Calculations on the etch reaction LaF3(s) + N2H4(g) → LaF3(N2H4)(g) of LaF3 bulk (P-3c1) with r2SCAN+rVV10 yield an overall energy of reaction per atom etched of 3.48 eV.